[r2SCAN on HSE06 geometries] 4H-SiC (P63mc), vacancy of Si next to interstitial F, 4H polytype, charge 0, spin 3/2, on the hexagonal site of Si, about Cs symmetry, nucleus: C with 4 Si at 1.88 to 1.89 Å, 2.87 Å from the atom with the most spin, mean of 2 alike (remark: a state with opposed spins is lower; not HSE06's ground state; in a test radical the isotropic part was over 25% off the all-electron value): isotropic ¹³C hyperfine coupling a = 6.19 MHz, axial ¹³C hyperfine coupling b (A∥ = a + 2b) = 1.44 MHz